gas-phase dissociative electron attachment e⁻ + TePhCl → TeCl⁻ + Ph | ωB97M-V//ωB97X-D3(BJ) (remark: not checked against measurements) | thermochemical threshold energy at 0 K 0.38 eV